Simulation summary

Within DFT (PBEsol), oxygen atoms inserted at random interstitial positions in Cu in Fm-3m (concentration of 2.9 per 100 host sites) is found to have a shortest distance from O to the nearest O of 2.56 Å, a shortest distance from O to the nearest Cu of 1.85 Å and a shortest distance from Cu to the nearest Cu of 2.37 Å.

Within DFT (PBEsol), oxygen atoms inserted at random interstitial positions in TiSi in Pnma (concentration of 6.2 per 100 host sites) is found to have a shortest distance from O to the nearest O of 2.45 Å, a shortest distance from O to the nearest Si of 1.67 Å, a shortest distance from O to the nearest Ti of 1.95 Å, a shortest distance from Si to the nearest Si of 2.24 Å, a shortest distance from Si to the nearest Ti of 2.46 Å and a shortest distance from Ti to the nearest Ti of 3.04 Å.